First-principles data

formula, space group, case, functional, remark, result
wolframite-type MoNiO4, -, -, DFT-PBEsol, not the ground state, volume 10.2 Å³/atom
Sr-Pd-In compound Sr3Pd7In2, C2/m, "neutral point defect V_{Pd} (6-fold site), 36 atoms per supercell", HISS, -, density of states within about 0.4 eV of the Fermi level 0.342 states/eV per atom
MoMn2B4, Immm, -, HISS, -, density of states within about 0.2 eV of the Fermi level 0.205 states/eV per atom; spin polarisation near the Fermi level 12.71 %; largest spin moment on one atom 3.108 μB
WNiSrRaO6, F-43m, "point defect S_{O}, substitution level 1/24", r²SCAN+rVV10, not the ground state, net spin moment of the cell 8 μB; largest spin moment on one atom 1.717 μB